First-principles data

Crystal & System & Theory & Remark & Result \\
\hline
NaCl-type BaO with 1 Ca substituted for Ba per 16 formula units & unstressed R3m cell, pseudocubic setting a ≤ b ≤ c, monodomain, constant strain, 0 K & r²SCAN+rVV10 with PBEsol's Born charges and ε∞ & not checked against measurements; seems to include a switch that may be irreversible; the cell is polar, so this may be a frozen ferroelectric's response & c-axis large-signal dielectric constant κ for a ±1 MV/cm field swing 81.1; ΔP_c at 1 MV/cm (E ∥ c, stiffer sense) 4.47 μC cm⁻²; energy-storage density W at E = 1 MV/cm (E ∥ c, stiffer polarity) 1.96 J/cm³; induced dipole moment per unit volume at 1 MV/cm along +c or −c, whichever is dielectrically softer 9.70 μC cm⁻²; capacitive energy density at a c-axis field of 1 MV/cm (dielectrically softer polarity) 1.90 J/cm³ \\
CaTiO₃ (perovskite, 8 f.u.) with W-for-Ti substitution (×1) and Ca vacancy (×1) & minimum-energy configuration among those sampled, fully optimized, P1 symmetry, a ≤ b ≤ c in pseudocubic notation, monodomain, clamped-cell response at 0 K & DFT (PBEsol) & the same calculation in r2SCAN+rVV10 missed its lab check; the perovskite cell's tilts and polarity may come from its cation order; the cell is polar, so this may be a frozen ferroelectric's response; r2SCAN+rVV10 overestimates undoped CaTiO3's permittivity & dielectric constant along b between fields of ±1 MV/cm 164; induced polarization ΔP_b at 1 MV/cm (E ∥ b, polarity with the weaker response) 8.88 μC cm⁻²; stored energy density at 1 MV/cm along the b axis for the stiffer field polarity 3.95 J/cm³; P(1 MV/cm) − P(0) along the softer sense of b 19.92 μC cm⁻²; energy-storage density W at E = 1 MV/cm (E ∥ b, softer polarity) 9.43 J/cm³ \\
perovskite-type BaZrO₃ co-doped on the Ba sublattice with 1 Bi and 1 Na per 8 formula units & most stable configuration found, fully relaxed, Pm symmetry, pseudocubic a ≤ b ≤ c, clamped single-domain values at 0 K & DFT (PBEsol) & not checked against measurements; the cell is polar, so this may be a frozen ferroelectric's response & dielectric constant along b between fields of ±1 MV/cm 59.2; induced polarization ΔP_b at 1 MV/cm (E ∥ b, polarity with the weaker response) 4.79 μC cm⁻²; stored energy density at 1 MV/cm along the b axis for the stiffer field polarity 2.35 J/cm³ \\
NaCl-type SrO with 2 Be substituted for Sr per 16 formula units & monodomain at 0 K and constant strain, one unstressed quasi-random configuration, SG P1̄, pseudocubic lattice parameters a ≤ b ≤ c & DFT (PBEsol) & not checked against measurements & c-axis large-signal dielectric constant κ for a ±1 MV/cm field swing 16.5; induced polarization along c at 1 MV/cm 1.37 μC cm⁻²; energy stored per unit volume in a 1 MV/cm field parallel to c 0.69 J/cm³ \\
perovskite CaTiO3 with 1 Zn for Ti and 2 La for Ca in 8 formula units & lowest arrangement found, stress-free, space group P1, pseudocubic axes a ≤ b ≤ c, single domain at 0 K and fixed strain & DFT (PBEsol) & the same calculation in r2SCAN+rVV10 missed its lab check; the perovskite cell's tilts and polarity may come from its cation order; the cell is polar, so this may be a frozen ferroelectric's response; r2SCAN+rVV10 overestimates undoped CaTiO3's permittivity & secant permittivity along a between ±1 MV/cm 137; P_ind at 1 MV/cm along the less polarizable of +a and −a 11.94 μC cm⁻²; capacitive energy density at an a-axis electric field of 1 MV/cm with the stiffer polarity 5.00 J/cm³; a-axis polarisation induced by a field of 1 MV/cm in the more polarisable sense 12.07 μC cm⁻²; dielectric energy density under 1 MV/cm applied in the more polarizable sense along a 4.94 J/cm³ \\
(Pb, Ta) co-doped rutile TiO₂ with 1 Pb and 2 Ta on Ti sites in 16 formula units & minimum-energy configuration among those tried, relaxed to σ = 0, SG P1, ideal rutile axes a ≤ b, one domain, 0 K, constant strain & r²SCAN+rVV10 with PBEsol's Born charges and ε∞ & this method missed its lab check; the rutile cell can't hold a distortion that may lower it; the cell is polar, so this may be a frozen ferroelectric's response; the gap is narrow, which makes responses unsure; undoped rutile TiO2 comes out much too soft & c-axis large-signal dielectric constant κ for a ±1 MV/cm field swing 276; ΔP_c at 1 MV/cm (E ∥ c, stiffer sense) 20.73 μC cm⁻²; energy-storage density W at E = 1 MV/cm (E ∥ c, stiffer polarity) 9.30 J/cm³; induced dipole moment per unit volume at 1 MV/cm along +c or −c, whichever is dielectrically softer 28.01 μC cm⁻²; capacitive energy density at a c-axis field of 1 MV/cm (dielectrically softer polarity) 13.80 J/cm³ \\
perovskite modification of LaLuO₃ & (110)-oriented film under 0% biaxial strain, space group P1̄, pseudocubic axes with a ≤ b, single domain, 0 K, constant strain & DFT-LDA & not checked against measurements & large-signal ε_r (E ⊥ film plane, ±1 MV/cm) 31.6; induced out-of-plane polarisation at a field of 1 MV/cm 2.71 μC cm⁻²; energy stored per unit volume at a through-thickness field of 1 MV/cm 1.36 J/cm³ \\
BaTiO₃ perovskite with 2 N on O sites and 1 oxygen vacancy per 8 f.u. & minimum-energy configuration among those sampled, fully optimized, P1 symmetry, a ≤ b ≤ c in pseudocubic notation, monodomain, clamped-cell response at 0 K & DFT-LDA & the same calculation in r2SCAN+rVV10 missed its lab check; the cell is polar, so this may be a frozen ferroelectric's response & secant permittivity along a between ±1 MV/cm 140; P_ind at 1 MV/cm along the less polarizable of +a and −a 11.48 μC cm⁻²; capacitive energy density at an a-axis electric field of 1 MV/cm with the stiffer polarity 4.36 J/cm³; a-axis polarisation induced by a field of 1 MV/cm in the more polarisable sense 13.12 μC cm⁻²; dielectric energy density under 1 MV/cm applied in the more polarizable sense along a 4.46 J/cm³ \\
perovskite CaTiO3 with 2 Bi for Ca and 1 Ca vacancy in 8 formula units & lowest arrangement found, stress-free, space group Pm, pseudocubic axes a ≤ b ≤ c, single domain at 0 K and fixed strain & r²SCAN+rVV10 with PBEsol's Born charges and ε∞ & this method missed its lab check; the perovskite cell's tilts and polarity may come from its cation order; the cell is polar, so this may be a frozen ferroelectric's response; r2SCAN+rVV10 overestimates undoped CaTiO3's permittivity & dielectric constant along b between fields of ±1 MV/cm 143; induced polarization ΔP_b at 1 MV/cm (E ∥ b, polarity with the weaker response) 11.65 μC cm⁻²; stored energy density at 1 MV/cm along the b axis for the stiffer field polarity 5.12 J/cm³; P(1 MV/cm) − P(0) along the softer sense of b 13.52 μC cm⁻²; energy-storage density W at E = 1 MV/cm (E ∥ b, softer polarity) 5.79 J/cm³ \\
perovskite SrHfO3 with 1 Zn for Hf and 2 Nb for Hf in 8 formula units & lowest arrangement found, stress-free, space group P-1, pseudocubic axes a ≤ b ≤ c, single domain at 0 K and fixed strain & DFT (PBEsol) & not checked against measurements & dielectric constant along b between fields of ±1 MV/cm 41.5; P(1 MV/cm) − P(0) along b 3.58 μC cm⁻²; stored energy density U under an electric field of 1 MV/cm along b 1.78 J/cm³ \\
BaTiO₃ (perovskite, 8 f.u.) with Na-for-Ba substitution (×2) and O vacancy (×1) & most stable configuration found, fully relaxed, Pm symmetry, pseudocubic a ≤ b ≤ c, clamped single-domain values at 0 K & r²SCAN+rVV10 with PBEsol's Born charges and ε∞ & this method missed its lab check; the cell is polar, so this may be a frozen ferroelectric's response & secant permittivity along a between ±1 MV/cm 149; field-induced polarization along a at 1 MV/cm 13.07 μC cm⁻²; energy stored per unit volume at 1 MV/cm in the a direction 4.91 J/cm³ \\
perovskite modification of GdScO₃ & film with +2% biaxial strain in the (111) plane, P21/c symmetry, pseudocubic frame with a ≤ b ≤ c, single-domain state at constant strain and 0 K & r²SCAN+rVV10 with PBEsol's Born charges and ε∞ & not checked against measurements & large-signal ε_r (E ⊥ film plane, ±1 MV/cm) 26.3; induced out-of-plane polarisation at a field of 1 MV/cm 2.24 μC cm⁻²; energy stored per unit volume at a through-thickness field of 1 MV/cm 1.12 J/cm³ \\
anatase-based superlattice with TiO₂ and SnO₂ layers parallel to the (100) plane & 2 and 1 cation planes in turn, stress-free, space group Imma, the ideal anatase cell's axes, single domain at 0 K and fixed strain & DFT-LDA & the same calculation in r2SCAN+rVV10 missed its lab check & out-of-plane dielectric constant between fields of ±1 MV/cm 33.6; induced dipole moment per unit volume perpendicular to the layers at 1 MV/cm 2.89 μC cm⁻²; energy stored per unit volume at 1 MV/cm along the layer normal 1.44 J/cm³ \\
perovskite modification of RbNbO₃ & stress-free, space group Amm2, pseudocubic axes a ≤ b ≤ c, single domain at 0 K and fixed strain & r²SCAN+rVV10 with PBEsol's Born charges and ε∞ & this method missed its lab check; the perovskite cell is probably only metastable; the soft mode is very sensitive to the pseudopotentials; the cell is polar, so this may be a frozen ferroelectric's response; one mode may be slightly unstable & secant permittivity along a between ±1 MV/cm 172; field-induced polarization along a at 1 MV/cm 15.13 μC cm⁻²; energy stored per unit volume at 1 MV/cm in the a direction 4.37 J/cm³ \\
rutile TiO₂ with 4 Ti replaced by Sb, plus 1 Ti vacancy, per 12 formula units & lowest arrangement found, stress-free, space group Pmm2, the ideal rutile cell's axes a ≤ b, single domain at 0 K and fixed strain & DFT (PBEsol) & the same calculation in r2SCAN+rVV10 missed its lab check; the rutile cell can't hold a distortion that may lower it; the cell is polar, so this may be a frozen ferroelectric's response; its symmetry isn't settled; undoped rutile TiO2 comes out much too soft & dielectric constant along b between fields of ±1 MV/cm 95.2; P(1 MV/cm) − P(0) along b 8.34 μC cm⁻²; stored energy density U under an electric field of 1 MV/cm along b 2.98 J/cm³ \\
anatase TiO2 with 1 Al for Ti and 1 V for Ti in 16 formula units & lowest arrangement found, stress-free, space group Pm, the ideal anatase cell's axes a ≤ b, single domain at 0 K and fixed strain & r²SCAN+rVV10 with PBEsol's Born charges and ε∞ & this method missed its lab check; the cell is polar, so this may be a frozen ferroelectric's response & secant permittivity along a between ±1 MV/cm 67.8; field-induced polarization along a at 1 MV/cm 5.91 μC cm⁻²; energy stored per unit volume at 1 MV/cm in the a direction 2.66 J/cm³ \\